Computed values

When Sn substituting for Al at the coincidence interface of Al-terminated θ-CuAl2(001) with two sheets of graphene (one solute in every 1.08 nm², 3:20 surface cells coincident, 15° twist, graphene lattice strained by 3.5% and -0.4%) is calculated with r2SCAN+rVV10 (remark: not checked against measurements; an idealized interface, with no sites tried inside the graphene), the substitutional-solute segregation energy to the CuAl2 fracture surface from bulk CuAl2 (negative for favorable segregation) is -0.81 eV.